First-principles data

Calculations on the Sb_V defect in corundum-type vanadium sesquioxide (1 in 16) with r2SCAN meta-GGA yield a DOS within ~0.4 eV of EF of 0.431 states/eV per atom, a spin polarization near EF of 99.59 %, a net spin magnetic moment per cell of 30 μB and a largest atomic spin magnetic moment of 1.721 μB. Calculations on orthorhombic InGa (Cmmm, #65) with HSE06 hybrid DFT yield a DOS within ~0.4 eV of EF of 0.386 states/eV per atom and an enthalpy of mixing ΔH_mix with respect to pure I4/mmm indium and I4/mmm gallium of 33.22 meV/atom. Calculations on monoclinic Ir2Rh3Pt2 (C2/m, #12) with DFT-LDA yield a DOS within ~0.4 eV of EF of 1.355 states/eV per atom. Calculations on the Sc_Hf defect in trigonal HfNiCuIn (P-3m1, #164) (1 in 8) with DFT (PBEsol) yield a DOS within ~0.4 eV of EF of 0.531 states/eV per atom. Calculations on the neutral V_Pt defect (site 2 of 3) in tetragonal Sr2Pt4GaAl3 (P-4m2, #115) (30-atom cell) with r2SCAN meta-GGA yield a DOS within ~0.4 eV of EF of 0.427 states/eV per atom. With HSEsol, we obtain for the Re_Pt defect (next to 12 Pt) in cubic Pt7Cu (Fm-3m, #225) (1 in 28) a DOS within ~0.4 eV of EF of 0.692 states/eV per atom. Calculations on cubic Sr3AlO (Pm-3m, #221) with vdW-DF-cx yield a DOS within ~0.4 eV of EF of 0.696 states/eV per atom, a Voigt–Reuss–Hill shear modulus of 25.82 GPa, an isotropic Young's modulus in the Voigt–Reuss–Hill (VRH) scheme of 64.52 GPa, a c11 of 65.29 GPa, a c12 of 31.71 GPa and a c44 of 34.45 GPa. With HSE06 hybrid DFT, we obtain for the neutral V_P defect (5-fold site) in hexagonal Sc2Ru12P7 (P-6, #174) (42-atom cell) a DOS within ~0.4 eV of EF of 0.394 states/eV per atom.